DFT results

## IrSnTe (P21/c, No. 14), -1.5% equibiaxial strain in (001)
r2SCAN results
V/N: 22 Å³/atom